| Formula | Symmetry | Case | Functional | Theoretical VBM–CBM gap [eV] |
|---|---|---|---|---|
| ZrNbMo2SiGe | P21 | superlattice, 2/2 stacking | HISS | 0.00 |
| MgLuAu2Zn2 | P-3m1 | - | PBEsol | 0.00 |